First-principles data

wurtzite zinc telluride, Ge_Zn, 1 in 18 by SOGGA11 (remark: doubtful: it includes the strain energy of another functional's geometry) → energy of substitution 1.77 eV
vanadium diselenide [P-6m2], free-standing 2D crystal, 4 layers by LDA → density of electronic states g(E) within roughly 0.2 eV on either side of the Fermi level 0.694 states/eV per atom, spin polarisation of the electronic states near the Fermi level -18.02 %, max. atomic spin moment m_s 0.710 Bohr magnetons